Within r2SCAN, SnPbSTe [Pmm2] (+0.5% (001) biaxial strain) is found to have a strain energy of 0.379 meV atom⁻¹ and an avg. in-plane stress (+ = tension) of 0.407 GPa.
Al$_2$NiRu [P4mm] (ε_[001] = +1.5%, uniaxial) was studied in SevenNet-l3i5 (machine-learned potential), where its strain energy equals 1.342 meV atom⁻¹ and its axial stress under uniaxial loading (tensile positive) equals 2.170 GPa.
LiAlH4 [I41/a] (+1% uniaxial strain along [001]) was studied in PET-OMAD-S+D3(BJ) (machine-learned potential), where its strain energy equals 0.125 meV atom⁻¹ and its axial stress under uniaxial loading (tensile positive) equals 0.512 GPa.
Within PET-OMAD-S (machine-learned potential), hcp Ag [P63/mmc] (-3.6% biaxial strain in the (0001) plane) is found to have a strain energy of 35.51 meV atom⁻¹ and an avg. in-plane stress (+ = tension) of -10.26 GPa.
rock-salt InN (+0.75% (001) biaxial strain) was studied in PBE, where its strain energy equals 1.065 meV atom⁻¹ and its avg. in-plane stress (+ = tension) equals 1.859 GPa.
Within PBEsol, NaCl-type LaAs (-2% (001) biaxial strain) is found to have a strain energy of 14.52 meV atom⁻¹ and an avg. in-plane stress (+ = tension) of -4.205 GPa.
NiPtFeMn [Pmmm] (+2.4% uniaxial deformation along [100], cell otherwise fixed) was studied in SevenNet-l3i5 (machine-learned potential), where its strain energy equals 7.289 meV atom⁻¹ and its axial stress under uniaxial loading (tensile positive) equals 7.420 GPa.
Within PBEsol, ordered PbSe$_{0.75}$Te$_{0.25}$ [C2/m] (under biaxial strain of +1.5% in the (100) plane, other dimensions fixed) is found to have a strain energy of 4.414 meV atom⁻¹ and an avg. in-plane stress (+ = tension) of 1.578 GPa.
Ga3AlN4 [P-43m] (-0.8% biaxial strain in the (001) plane) was studied in GFN1-xTB (tight binding), where its strain energy equals 0.757 meV atom⁻¹ and its avg. in-plane stress (+ = tension) equals -1.203 GPa.
Within PET-OMat-S (machine-learned potential), a two-dimensional (2D) nanosheet of Sb$_2$S$_3$ (biaxially strained in plane by +2.4%) is found to have a strain energy of 4.909 meV atom⁻¹ and a mean in-plane stress (σ$_{xx}$ + σ$_{yy}$)/2 (negative in compression) of 0.852 N/m.
ordered Sc$_{0.25}$In$_{0.25}$Al$_{0.5}$N [Pm] (+0.5% (100) biaxial strain) was studied in PBEsol, where its strain energy equals 0.492 meV atom⁻¹ and its avg. in-plane stress (+ = tension) equals 1.442 GPa.
MgHgSe2 [P3m1] (-2.25% uniaxial strain along [1-100], other dimensions held) was studied in vdW-DF-cx, where its strain energy equals 2.759 meV atom⁻¹ and its axial stress under uniaxial loading (tensile positive) equals -1.456 GPa.
Within rigid-ion Morse (force field), α-AlLiO$_2$ [R-3m] (+2.4% uniaxial deformation along [1-100], cell otherwise fixed) is found to have a strain energy of 5.753 meV atom⁻¹ and an axial stress under uniaxial loading (tensile positive) of 9.405 GPa.
Within PET-OMAD-S (machine-learned potential), ordered W$_{0.5}$Mo$_{0.5}$Si$_2$ [Cmmm] (-1.5% (100) biaxial strain) is found to have a strain energy of 10.31 meV atom⁻¹ and an avg. in-plane stress (+ = tension) of -8.604 GPa.
Within EAM (force field), CuAl$_2$ [I4/mmm] (ε_[100] = +1%, uniaxial) is found to have a strain energy of 0.831 meV atom⁻¹ and an axial stress under uniaxial loading (tensile positive) of 1.971 GPa.
Pb3CdTe4 [Imma] (-2.4% biaxial strain in the (100) plane) was studied in PBEsol, where its strain energy equals 16.82 meV atom⁻¹ and its avg. in-plane stress (+ = tension) equals -3.695 GPa.
berndtite (SnS$_2$) [P-3m1] (ε_[11-20] = -2%, uniaxial) was studied in SevenNet-l3i5+D3(BJ) (machine-learned potential), where its strain energy equals 2.943 meV atom⁻¹ and its axial stress under uniaxial loading (tensile positive) equals -2.134 GPa.
ordered Cd$_{0.5}$Zn$_{0.5}$O [P3m1] (ε_[0001] = -3%, uniaxial) was studied in WC, where its strain energy equals 3.396 meV atom⁻¹ and its axial stress under uniaxial loading (tensile positive) equals -2.501 GPa.
ordered In$_{0.5}$Al$_{0.5}$Bi [P-4m2] (under biaxial strain of +2.4% in the (001) plane, other dimensions fixed) was studied in LDA, where its strain energy equals 11.09 meV atom⁻¹ and its avg. in-plane stress (+ = tension) equals 2.039 GPa.
Ge$_2$Si [C2/m] (+0.5% (001) biaxial strain) was studied in GFN1-xTB (tight binding), where its strain energy equals 0.464 meV atom⁻¹ and its avg. in-plane stress (+ = tension) equals 0.630 GPa.
Within rev-vdW-DF2, ordered SnS$_{0.25}$Se$_{0.5}$Te$_{0.25}$ [Pmmm] ([001], [010] shear strain component = +2.25%) is found to have a strain energy of 0.599 meV atom⁻¹ and a shear stress τ of 0.299 GPa.
cubic GaSb (under biaxial strain of +2% in the (001) plane, other dimensions fixed) was studied in PBEsol, where its strain energy equals 7.178 meV atom⁻¹ and its avg. in-plane stress (+ = tension) equals 2.136 GPa.
w-BN (+2% (11-20) biaxial strain) was studied in non-SCC DFTB (tight binding), where its strain energy equals 10.68 meV atom⁻¹ and its avg. in-plane stress (+ = tension) equals 12.73 GPa.
Ni$_3$Pd [P4/mmm] (ε_[110] = -3.6%, uniaxial) was studied in MEAM (force field), where its strain energy equals 6.554 meV atom⁻¹ and its axial stress under uniaxial loading (tensile positive) equals -4.667 GPa.